spinel CdAl2Se4, face: (1 0 0)
functional: a search for surface states (r2SCAN+rVV10)
theoretical portion of the bandgap spanned by surface states: 1.33 eV
theoretical intrusion of filled surface bands into the bulk gap: 0.46 eV
theoretical intrusion of empty surface bands into the bulk gap: 0.88 eV

TiW2O8 [C2/c], face: (1 1 0), atoms: as cut
functional: a search for surface states (r2SCAN)
theoretical portion of the bandgap spanned by surface states: 1.09 eV
theoretical intrusion of filled surface bands into the bulk gap: 0.99 eV
theoretical intrusion of empty surface bands into the bulk gap: 0.10 eV

CdIn4Sb4S [Imm2]
functional: a search for surface states (r2SCAN+rVV10)
remark: may differ on a face or cut of like energy; a narrow gap among heavy atoms, without spin-orbit coupling
theoretical portion of the bandgap spanned by surface states: 0.00 eV
theoretical intrusion of filled surface bands into the bulk gap: 0.00 eV
theoretical intrusion of empty surface bands into the bulk gap: 0.00 eV

HgZn2S3 [Cc], face: (0 1 0), atoms: as cut
functional: a search for surface states (r2SCAN+rVV10)
theoretical portion of the bandgap spanned by surface states: 0.19 eV
theoretical intrusion of filled surface bands into the bulk gap: 0.01 eV
theoretical intrusion of empty surface bands into the bulk gap: 0.18 eV

Cd4ZnS5 [Cmc21]
functional: a search for surface states (r2SCAN)
theoretical portion of the bandgap spanned by surface states: 0.00 eV
theoretical intrusion of filled surface bands into the bulk gap: 0.00 eV
theoretical intrusion of empty surface bands into the bulk gap: 0.00 eV

Mg2GaSbN4 [Pc]
functional: a search for surface states (r2SCAN+rVV10)
theoretical portion of the bandgap spanned by surface states: 0.34 eV
theoretical intrusion of filled surface bands into the bulk gap: 0.32 eV
theoretical intrusion of empty surface bands into the bulk gap: 0.02 eV

Dy2TeS2 [Pnma]
functional: a search for surface states (r2SCAN)
remark: 4f levels left out
theoretical portion of the bandgap spanned by surface states: 0.33 eV
theoretical intrusion of filled surface bands into the bulk gap: 0.33 eV
theoretical intrusion of empty surface bands into the bulk gap: 0.00 eV

BeGa2S4 [I-4]
functional: a search for surface states (r2SCAN)
theoretical portion of the bandgap spanned by surface states: 0.90 eV
theoretical intrusion of filled surface bands into the bulk gap: 0.84 eV
theoretical intrusion of empty surface bands into the bulk gap: 0.06 eV

Sr3Cu2Sc2O5S2 [I4/mmm], face: (0 0 1), atoms: as cut
functional: a search for surface states (r2SCAN)
theoretical portion of the bandgap spanned by surface states: 1.62 eV
theoretical intrusion of filled surface bands into the bulk gap: 0.00 eV
theoretical intrusion of empty surface bands into the bulk gap: 1.62 eV

pyrochlore Ca2Ta2O7, face: (1 1 0)
functional: a search for surface states (r2SCAN)
remark: a learned potential puts a cut that couldn't be used 0.35 J/m² lower
theoretical portion of the bandgap spanned by surface states: 2.75 eV
theoretical intrusion of filled surface bands into the bulk gap: 0.00 eV
theoretical intrusion of empty surface bands into the bulk gap: 2.75 eV

LaYTe3 [Fddd]
functional: a search for surface states (r2SCAN)
remark: may differ on a face or cut of like energy
theoretical portion of the bandgap spanned by surface states: 0.03 eV
theoretical intrusion of filled surface bands into the bulk gap: 0.03 eV
theoretical intrusion of empty surface bands into the bulk gap: 0.00 eV

Sr2Sb2O7 [Imma], face: (1 1 0), atoms: as cut
functional: a search for surface states (r2SCAN)
theoretical portion of the bandgap spanned by surface states: 2.30 eV

Ag2HgGeSe2S2 [Pc]
functional: a search for surface states (r2SCAN)
theoretical portion of the bandgap spanned by surface states: 0.12 eV
theoretical intrusion of filled surface bands into the bulk gap: 0.12 eV
theoretical intrusion of empty surface bands into the bulk gap: 0.00 eV

CaMgSiO4 olivine, face: (1 2 1)
functional: a search for surface states (r2SCAN)
remark: may differ on a face or cut of like energy
theoretical portion of the bandgap spanned by surface states: 1.96 eV
theoretical intrusion of filled surface bands into the bulk gap: 1.47 eV
theoretical intrusion of empty surface bands into the bulk gap: 0.48 eV

Ba8Zr3Sb4O24 [P-3m1]
functional: a search for surface states (r2SCAN)
theoretical portion of the bandgap spanned by surface states: 0.26 eV
theoretical intrusion of filled surface bands into the bulk gap: 0.25 eV
theoretical intrusion of empty surface bands into the bulk gap: 0.01 eV

Ag2BeSiTe4 [I-4], face: (0 0 1)
functional: a search for surface states (r2SCAN+rVV10)
theoretical portion of the bandgap spanned by surface states: 0.20 eV
theoretical intrusion of filled surface bands into the bulk gap: 0.20 eV
theoretical intrusion of empty surface bands into the bulk gap: 0.00 eV

BaZr2O5 [Pnma], face: (1 0 0)
functional: a search for surface states (r2SCAN)
theoretical portion of the bandgap spanned by surface states: 0.44 eV
theoretical intrusion of filled surface bands into the bulk gap: 0.02 eV
theoretical intrusion of empty surface bands into the bulk gap: 0.41 eV

LuAlO3 [Pnma], face: (1 2 1)
functional: a search for surface states (r2SCAN)
theoretical portion of the bandgap spanned by surface states: 2.42 eV
theoretical intrusion of filled surface bands into the bulk gap: 0.81 eV
theoretical intrusion of empty surface bands into the bulk gap: 1.61 eV

InNbO4 [P2/c], face: (0 1 0), atoms: as cut
functional: a search for surface states (r2SCAN)
theoretical portion of the bandgap spanned by surface states: 0.72 eV
theoretical intrusion of filled surface bands into the bulk gap: 0.02 eV
theoretical intrusion of empty surface bands into the bulk gap: 0.70 eV

arsenopyrite-type RuSbTe [P21/c]
functional: a search for surface states (r2SCAN)
remark: may differ on a face or cut of like energy
theoretical portion of the bandgap spanned by surface states: 0.69 eV

Ag2HgSnSe2S2 [Pc]
functional: a search for surface states (r2SCAN)
remark: a narrow gap among heavy atoms, without spin-orbit coupling
theoretical portion of the bandgap spanned by surface states: 0.00 eV
theoretical intrusion of filled surface bands into the bulk gap: 0.00 eV
theoretical intrusion of empty surface bands into the bulk gap: 0.00 eV

ilmenite-type ZnSnO3, face: (0 1 2)
functional: a search for surface states (r2SCAN)
theoretical portion of the bandgap spanned by surface states: 0.33 eV
theoretical intrusion of filled surface bands into the bulk gap: 0.30 eV
theoretical intrusion of empty surface bands into the bulk gap: 0.02 eV

rhombohedral CdTiO3, face: (1 0 4)
functional: a search for surface states (r2SCAN)
theoretical portion of the bandgap spanned by surface states: 0.40 eV
theoretical intrusion of filled surface bands into the bulk gap: 0.11 eV
theoretical intrusion of empty surface bands into the bulk gap: 0.29 eV

calcite-type GaBO3, face: (1 0 4), atoms: as cut
functional: a search for surface states (r2SCAN)
theoretical portion of the bandgap spanned by surface states: 1.67 eV
theoretical intrusion of filled surface bands into the bulk gap: 0.56 eV
theoretical intrusion of empty surface bands into the bulk gap: 1.12 eV

Ag2MgSiTe4 [I-42m], face: (1 0 2)
functional: a search for surface states (r2SCAN+rVV10)
theoretical portion of the bandgap spanned by surface states: 0.03 eV
theoretical intrusion of filled surface bands into the bulk gap: 0.00 eV
theoretical intrusion of empty surface bands into the bulk gap: 0.03 eV

ScGa3N4 [Cm], face: (0 1 0)
functional: a search for surface states (r2SCAN)
theoretical portion of the bandgap spanned by surface states: 0.29 eV
theoretical intrusion of filled surface bands into the bulk gap: 0.20 eV
theoretical intrusion of empty surface bands into the bulk gap: 0.09 eV

Cu2ZnSnTe2Se2 [C2]
functional: a search for surface states (r2SCAN)
remark: may differ on a face or cut of like energy; a narrow gap among heavy atoms, without spin-orbit coupling
theoretical portion of the bandgap spanned by surface states: 0.13 eV

fresnoite (Ba2TiSi2O8), face: (1 1 0)
functional: a search for surface states (r2SCAN)
remark: a learned potential puts a cut that couldn't be used 0.25 J/m² lower
theoretical portion of the bandgap spanned by surface states: 3.78 eV
theoretical intrusion of filled surface bands into the bulk gap: 1.10 eV
theoretical intrusion of empty surface bands into the bulk gap: 2.69 eV

Sr3Si2As4 [C2/c], face: (0 0 1), atoms: as cut
functional: a search for surface states (r2SCAN)
theoretical portion of the bandgap spanned by surface states: 0.38 eV
theoretical intrusion of filled surface bands into the bulk gap: 0.00 eV
theoretical intrusion of empty surface bands into the bulk gap: 0.38 eV

Pb2Se5 [P1]
functional: a search for surface states (r2SCAN+rVV10)
remark: a learned potential puts a cut that couldn't be used 0.09 J/m² lower; a narrow gap among heavy atoms, without spin-orbit coupling
theoretical portion of the bandgap spanned by surface states: 0.27 eV

Ga4SnSb2Te [I-4]
functional: a search for surface states (r2SCAN)
remark: may differ on a face or cut of like energy; a narrow gap among heavy atoms, without spin-orbit coupling
theoretical portion of the bandgap spanned by surface states: 0.00 eV
theoretical intrusion of filled surface bands into the bulk gap: 0.00 eV
theoretical intrusion of empty surface bands into the bulk gap: 0.00 eV

GaGeO3 [P-31m], face: (0 0 1)
functional: a search for surface states (r2SCAN)
theoretical portion of the bandgap spanned by surface states: 2.98 eV